Computed values

With r2SCAN+rVV10, we obtain for the reaction O-H* + O-Si(nPr)Cl2* → (O)2Si(nPr)Cl* + HCl (later ligand exchange; following O-H* + Si(nPr)Cl3 → O-Si(nPr)Cl2* + HCl; the grafted Si is bonded to one O of the surface) on OH-covered a-SiO2 with 4.1 OH nm⁻² (1.45 nm² slab cell) (remark: one patch of a glass that a learned potential made) a Si-O internuclear distance across the new bond in the optimized product structure of 1.66 Å and a H-O internuclear distance across the new bond in the optimized product structure of 0.97 Å.
Calculations on the band of the Hf-Cl stretch of Cl bonded to Hf (mixed with the skeletal bend at Hf bonded to three Cl and three O; skeletal bend at Hf bonded to Cl and six O; one mode per cell) at the reacting site after the step O-H* + HfCl4 → O-HfCl3* + HCl on hydroxylated monoclinic HfO2(-111), with 2.3 terminal OH and 2.3 bridging OH per nm² (1.3 nm² cell) with PBEsol (remark: the product may have lower forms) yield a d_avg of the bonds involved in the stretching mode of 2.345 Å.
Calculations on a P–B defect pair (P_Ge–B_Ge) in diamond-cubic Ge (at the measured lattice, charge 0, atom: B with 1 P at 2.06 Å and 3 Ge at 2.17 Å, part of the defect) with r2SCAN yield a ground-state partial charge on boron from Bader analysis of -0.06 e.
Calculations on a Ga atom (bonded to 4 O; 3.91 Å from the defect) at an O vacancy (charge +2; the missing O was bonded to 2 In and 1 Ga; nearest metals In at 2.1 Å, In at 2.5 Å, Ga at 2.6 Å, Ga at 3.2 Å and Zn at 3.6 Å) in a-InGaZnO4 (low density, 5.53 g/cc) with r2SCAN (remark: not checked against measurements; a learned potential made the glass; includes a lasting rearrangement of the glass; without the cell's charged background, about 0.2 eV higher per unit of positive charge; with the core hole its sign may differ) yield a Ga 1s binding energy shift in the initial-state approximation, relative to the Ga mean in the pristine film of -0.01 eV and an initial-state Ga 1s core-level shift (CLS) from the same atom's binding energy in the pristine structure of -0.22 eV.
With RPBE on r2SCAN+rVV10 geometries, we obtain for the Ir(111)/w-AlN(0001)/Ir(111) capacitor in short circuit (8-cation-layer film, fcc Ir electrodes strained to the film's lattice, monodomain, sharp interfaces) (remark: not checked against measurements) a normal component of the electric field within the film (negative if directed against the polarisation) of 1.2 MV/cm.
Calculations on an O atom (bonded to 2 In and 2 Zn at 1.96 to 2.13 Å) in amorphous In-Ga-Zn oxide (In:Ga:Zn = 3:1:2) (defect-free, quenched sample 4) with r2SCAN (remark: such values missed their lab check; a learned potential made the glass) yield a ¹⁷O quadrupole coupling constant (C_Q) of 0.91 MHz and an electric field gradient asymmetry parameter of 0.66.
With transition-state theory on rev-vdW-DF2//r2SCAN+rVV10 (no better than guessing on published processes), we obtain for the initial uptake of tricarbonyl(cycloheptatriene)molybdenum after the inhibitor 3-hexyne (100 Pa; a full layer wherever it stays) on pristine Mo(110) compared to a-SiO2 with a surface OH density of 4.1 per nm² (precursor pressure at the surface 10 Pa) (remark: this method missed its lab check on sticking probabilities; first steps on ideal surfaces, not a film's selectivity; one patch of a glass that a learned potential made; the limits are for a further step that takes 1 s or no time; the slab has a lower form; this approach missed its lab check on selectivity; uptake on Mo(110) is rough; uptake on SiO2 may be too low) a lower bound on log10(r_uptake on Mo(110) / r_uptake on SiO2) at 150 °C of -24.0, a lower bound on log10(r_uptake on Mo(110) / r_uptake on SiO2) at 250 °C of -20.0, a lower bound on log10(r_uptake on Mo(110) / r_uptake on SiO2) at 350 °C of -17.2, an upper bound for the uptake rate on Mo(110) relative to that on SiO2, as log10, at 150 °C of -22.2, an upper bound for the uptake rate on Mo(110) relative to that on SiO2, as log10, at 250 °C of -16.1 and an upper bound for the uptake rate on Mo(110) relative to that on SiO2, as log10, at 350 °C of -11.9.
Calculations on H substituting for O in tetragonal perovskite BaTiO3 (at the 1b Wyckoff position with 2 Ti nearest neighbours, average distance 2.05 Å) with r2SCAN (remark: the perfect host is probably unstable at 0 K) yield a QTAIM charge of the H atom with the defect in the +1 charge state of -0.65 e.
Calculations on CH3CH2CH2* -> CH3CH2CH* + H* on PtSi(011) with Si termination, in the b < a < c setting with harmonic transition-state theory on rev-vdW-DF2 (remark: this method missed its lab check on barriers; the barrier may be too low, as DFT didn't follow the whole path) yield a log10 of the forward rate constant in s⁻¹ at 200 °C of -4.4, a log10 of the forward rate constant in s⁻¹ at 300 °C of -1.4, a log10 of the forward rate constant in s⁻¹ at 400 °C of 0.7 and a log10 of the backward rate constant in site⁻¹ s⁻¹ at 300 °C and unit coverages of 4.7.
Calculations on the Ni + Se system (two neutral atoms in free space) (lowest-lying state found, unrestricted orbitals) with scalar-relativistic r2SCAN yield a N_α − N_β at R = 2 Å of 2.
Calculations on the reaction CH3NC* → CH2NC* + H* on Al/Ir-terminated IrAl(110) with rev-vdW-DF2 yield a d(C–H) at the transition state for the bond being cleaved of 1.99 Å, an imaginary frequency of the transition state (magnitude, rigid slab) of 190 cm^-1, a net adsorbate charge at the transition state from Bader analysis of -0.30 e and a ZPE correction to E_a,fwd of -0.19 eV.
Calculations on the band of the O-H stretch of hydrogen-bonded OH bonded to two Ga (the 4th highest in wavenumber of 4 such; 2 modes per cell) on hydroxylated (010) β-Ga2O3 (OH coverage: 5.8 nm⁻² terminal, 5.8 nm⁻² bridging) (lateral cell size 1.4 nm²) with rev-vdW-DF2 yield a d_avg of the bonds involved in the stretching mode of 1.027 Å.
Calculations on the gas-phase dissociative ionization e⁻ + MoHCl3 → MoCl3⁺ + H + 2 e⁻ with r2SCAN-D4//ωB97X-D3(BJ) (remark: not checked against measurements) yield a 0 K thermochemical threshold energy of 11.27 eV.
With r2SCAN+rVV10, we obtain for a free-standing (011) slab of polar orthorhombic (Pca21) ZrO2 with 12 cation layers (polar along c, each face carrying 3 H2O per 38 Å² cell, with 1 H⁺ fewer on the positive face and 1 more on the negative face) (remark: not checked against measurements) an average nearest-neighbour bond length in cation plane 1 starting from the polarisation's positive face of 2.124 Å, an average nearest-neighbour bond length in cation plane 2 starting from the polarisation's positive face of 2.160 Å, an average nearest-neighbour bond length in cation plane 3 starting from the polarisation's positive face of 2.148 Å, an average nearest-neighbour bond length in cation plane 4 starting from the polarisation's positive face of 2.149 Å, an average nearest-neighbour bond length in cation plane 5 starting from the polarisation's positive face of 2.149 Å and an average nearest-neighbour bond length in cation plane 6 starting from the polarisation's positive face of 2.148 Å.
With RPA on r2SCAN's orbitals, we obtain for K_i in amorphous Al2SiO5 (in charge state +1, mean value across supercells) (remark: not checked against measurements; a learned potential made the glass; a lower path may be missing; from 1 of 2 cells) a change in the 10 Å migration barrier from the lowest site, relative to r2SCAN of -0.05 eV.
With HSE06, we obtain for vanadium substituting for Zn in wurtzite ZnO [P63mc] (charge state +3) a nearest-neighbor V–O distance of 1.72 Å, a k_stretch(V–O) for the nearest O of 24.6 eV/Å², a V–O distance (2nd to 4th nearest O atoms) of 1.73 Å and a bond-stretching force constant between vanadium and each of its 2nd to 4th closest oxygen atoms of 23.1 eV/Å².